harmonic transition-state theory on RPBE//rev-vdW-DF2 predicts that the reaction Mo(CH2CHCH2)Cp(CO)2* → Mo(CH2CHCH2)Cp(CO)* + CO* on Mo(111) (remark: an adsorbate's ring lies on the surface, and has nearly left its metal) has a log10 kb (s⁻¹ per site, unit coverages) at 300 °C of 3.6. harmonic transition-state theory on optB88-vdW//rev-vdW-DF2 predicts that the reaction Ir(EtCp)(chd)* + O* → Ir(cyclo[C(CHCH3)CHCHCHCH])(chd)* + OH* on Ir(111) (chd: 1,3-cyclohexadiene) (remark: the same calculation in rev-vdW-DF2 missed its lab check on barriers; an adsorbate's ring lies on the surface, and has nearly left its metal) has a log10 kb (s⁻¹ per site, unit coverages) at 300 °C of -17.5.